First-principles data

We ran HSE06+D3 on ordered GaTe0.5S0.5 in P3m1, No. 156 (P3m1 order with 33% unlike pairs) and found that its energy relative to the P63mc order is 0.373 meV/atom. We ran DFT-HSE06 on ordered Ta0.5Nb0.5Co2 in P-3m1, No. 164 (P-3m1 order with 62% unlike pairs) (remark: doubtful: it includes the strain energy of another functional's geometry) and found that its energy relative to the P63mc order is 4.084 meV/atom. When ordered GaTe0.5Se0.5 in P-3m1, No. 164 (P-3m1 order with 0% unlike pairs) is calculated with DFT (LDA), the energy relative to the P63mc order is 0.075 meV/atom. When TiHfAsSb in P3m1, No. 156 (P3m1 order with 12% unlike pairs) is calculated with r²SCAN+rVV10 (remark: doubtful: it includes the strain energy of another functional's geometry), the energy relative to the P63mc order is -60.27 meV/atom. We ran MS-B86bl on Al2GaSb3 in P3m1, No. 156 (P3m1 order with 33% unlike pairs) (remark: doubtful: the differences between the cells may be largely numerical noise or rounding) and found that its energy relative to the P63mc order is 0.234 meV/atom. When GaCrVC in P-3m1, No. 164 is calculated with OFR2 (remark: doubtful: it includes the strain energy of another functional's geometry), the energy relative to the P63mc order is -3.563 meV/atom. When ordered GaSb0.25As0.75 in Cmc21, No. 36 is calculated with r²SCAN50 (remark: doubtful: it includes the strain energy of another functional's geometry), the energy relative to the P63mc order is 3.985 meV/atom. When antimony selenide bromide in P3m1, No. 156 (P3m1 order with 12% unlike pairs) is calculated with rSCAN (remark: doubtful: it includes the strain energy of another functional's geometry), the energy relative to the P63mc order is 172.5 meV/atom.